First-principles data

At the r²SCAN+rVV10 with independent particles and HSE06's gap, at long wavelengths level, TlPdCsAs2 [Cmcm] (gap: HSE06, wavelength: 589, thickness: 500) shows a zero-frequency IPA refractive index n(0) of 3.97 and a zero-frequency birefringence at the independent-particle level of 0.938.
According to r²SCAN with independent particles and r²SCAN's gap, at long wavelengths, HfCs2F6 [P-3m1] (gap: own, wavelength: 589, thickness: 500) has a zero-frequency IPA refractive index n(0) of 1.55 and a zero-frequency birefringence at the independent-particle level of 0.018.